Calculations on cubic CuGeSn (F-43m, cubic) with DFT (PBEsol) yield an arithmetic mean of the Voigt and Reuss shear moduli of 5.85 GPa, a VRH Young's modulus of 17.16 GPa, a second-order elastic constant C11 of 118.2 GPa, a second-order elastic constant C12 of 65.85 GPa, a second-order elastic constant C44 of 0.55 GPa and a VRH Poisson's ratio of 0.466.

With PET-MAD-S 1.6+D3(BJ) (machine-learned potential), we obtain for tetragonal AgCdRbTe2 (I-4m2, tetragonal) an arithmetic mean of the Voigt and Reuss shear moduli of 9.30 GPa, a VRH Young's modulus of 24.79 GPa, a second-order elastic constant C11 of 49.21 GPa, a second-order elastic constant C12 of 11.34 GPa, a second-order elastic constant C13 of 15.42 GPa and a second-order elastic constant C33 of 40.00 GPa.

Calculations on Y3AgGa2 (P4/mmm) with PET-OMat-S (machine-learned potential) yield an arithmetic mean of the Voigt and Reuss shear moduli of 25.90 GPa, a VRH Young's modulus of 68.41 GPa, a second-order elastic constant C11 of 76.59 GPa, a second-order elastic constant C12 of 55.43 GPa, a second-order elastic constant C13 of 56.83 GPa and a second-order elastic constant C33 of 81.53 GPa.

With PET-OMat-S (machine-learned potential), we obtain for tetragonal AgAl2Cu (I-4m2, tetragonal) an arithmetic mean of the Voigt and Reuss shear moduli of 14.01 GPa, a VRH Young's modulus of 39.93 GPa, a VRH Poisson's ratio of 0.425, a longitudinal wave velocity of the polycrystalline aggregate of 4.169 km/s, a polycrystalline shear wave velocity of 1.509 km/s and a Debye temperature ΘD from the average sound velocity of 206.0 K.

Calculations on FrRuF6 (R-3) with DFT (PBEsol) yield an arithmetic mean of the Voigt and Reuss shear moduli of 5.07 GPa, a VRH Young's modulus of 12.66 GPa, a second-order elastic constant C11 of 16.66 GPa, a second-order elastic constant C12 of 2.98 GPa, a second-order elastic constant C13 of 3.13 GPa and a second-order elastic constant C33 of 24.47 GPa.

Calculations on Sr2PdCuN (P4/mmm) with PET-MAD-S 1.6 (machine-learned potential) yield an arithmetic mean of the Voigt and Reuss shear moduli of 38.27 GPa, a VRH Young's modulus of 96.66 GPa, a second-order elastic constant C11 of 123.3 GPa, a second-order elastic constant C12 of 32.17 GPa, a second-order elastic constant C13 of 29.03 GPa and a second-order elastic constant C33 of 195.2 GPa.

Calculations on Ca2CuAl3 (R-3m) with MACE-MPA-0 (machine-learned potential) yield an arithmetic mean of the Voigt and Reuss shear moduli of 40.72 GPa, a VRH Young's modulus of 99.74 GPa, a second-order elastic constant C11 of 116.0 GPa, a second-order elastic constant C12 of 33.13 GPa, a second-order elastic constant C13 of 31.09 GPa and a second-order elastic constant C33 of 120.4 GPa.

With PET-OMat-S (machine-learned potential), we obtain for InGaAl3Sb5 (Imm2) an arithmetic mean of the Voigt and Reuss shear moduli of 25.16 GPa, a VRH Young's modulus of 63.51 GPa, a VRH Poisson's ratio of 0.262, an empirically predicted hardness HV of 3.799 GPa, a longitudinal wave velocity of the polycrystalline aggregate of 4.106 km/s and a polycrystalline shear wave velocity of 2.331 km/s.